GaAlSbAs (Cm); PW91 (remark: doubtful: it includes the strain energy of another functional's geometry); excess enthalpy over a mechanical mixture of Cm GaAlSb2 and Cm GaAlAs2: 13.84 meV/atom